First-principles data

VASP (PBE+U) gives Zn-doped Al$_{4}$Ga$_{32}$N$_{36}$ a hole capture barrier of 0.0704 eV and a photoluminescence energy of 2.55 eV.
HSE06 configuration-coordinate curves (equal parabolas), with PBE+U band edges corrected to HSE06 predicts that Zn in Al2Ga34N36 has a hole capture barrier of 0.121 eV.